Task: estimate the DFT-r2SCAN result for the neutral Al vacancy (VAl) in AlFeLa2O6 (space group I4/m, no. 87) (40-atom cell, from the pure elements) (remark: not the ground state).
Answer: formation enthalpy 8.36 eV

Task: estimate the DFT-r2SCAN result for a (11-20)-oriented surface of Cu4ScP2 (space group R-3m, no. 166) (7.8 Å film).
Answer: nearest-neighbor distance averaged over all atoms 2.354 Å, vertical distance between the film's topmost and bottommost nuclei 6.078 Å and shortest interatomic distance 2.270 Å

Q: What does DFT-r2SCAN give for Ge substituting for N in MgCN2 (space group R-3m) (1 in 32) (remark: doubtful)?
A: The largest local magnetic moment (spin contribution) is 0.093 μ_B.

Q: What does DFT-r2SCAN give for a neutral Ga antisite on the Rh site (GaRh) (6-fold site) in GaRh5S8 (space group F222, no. 22) (28-atom cell)?
A: The DOS within ~0.4 eV of EF is 0.405 states/eV per atom.